Calculations on NbSnF₆ (space group No. 71) with r2SCAN+rVV10 yield a cell volume per atom of 14.4 Å^3/atom.
Calculations on Ni2Pd5Cu4Au (space group P-3m1) with r2SCAN meta-GGA yield a bulk modulus B of 171 GPa.